Simulation summary

RaGa2Br6 (R3)
functional: rev-vdW-DF2
theoretical band gap: 3.04 eV

MgScTi₂N (No. 123)
functional: DFT-PBEsol
lowest optical phonon at the zone centre (negative if imaginary): 225.4 cm⁻¹
resistivity from phonons at 300 K (in the basal plane): 31.77 μΩ cm
resistivity from phonons at 300 K (along c): 22.62 μΩ cm
electron-phonon coupling constant λ: 0.276
electrons' mean free path at 300 K: 5.558 nm

Al₂In₂NP₃ (No. 8)
functional: DFT-r2SCAN
volume: 20.0 Å³/atom

AgVO₃ (No. 167)
functional: vdW-DF2
density of states within about 0.2 eV of the Fermi level: 0.378 states/eV per atom

Ca₂ZnAl₆ (No. 12)
functional: DFT-r2SCAN
density of states within about 0.2 eV of the Fermi level: 0.345 states/eV per atom

V₂Pd (No. 69)
functional: DFT-PBEsol
Poisson's ratio (Hill average): 0.371
longitudinal speed of sound in a polycrystal: 5.846 km/s
transverse speed of sound in a polycrystal: 2.645 km/s
elastic Debye temperature: 373.1 K

LiFe₂Si (No. 225)
functional: WC
volume: 10.3 Å³/atom

MoCu₂Ni (No. 123)
functional: PBEsol+DMFT
largest lasting moment of a d shell in the paramagnet: 0.624 μB
largest instantaneous moment of a d shell: 1.909 μB
mass enhancement of the quasiparticles: 1.384